Computed values

With r2SCAN, we obtain for Ni4GeSi [P4/mmm] (remark: without LO-TO splitting) a highest phonon wavenumber at q = 0 (without LO–TO splitting) of 422 cm⁻¹. Calculations on CoErSi [P4/nmm, No. 129] with SevenNet-0 (machine-learned potential) (remark: without LO-TO splitting) yield a highest phonon wavenumber at q = 0 (without LO–TO splitting) of 355 cm⁻¹. With N12, we obtain for AgCuIn2Te4 [I-42m] (+1% biaxial strain in the (001) plane) (remark: without LO-TO splitting) a highest phonon wavenumber at q = 0 (without LO–TO splitting) of 168 cm⁻¹. Calculations on AlIn2N3 [P3m1, No. 156] with r2SCAN (remark: without LO-TO splitting) yield a highest phonon wavenumber at q = 0 (without LO–TO splitting) of 756 cm⁻¹.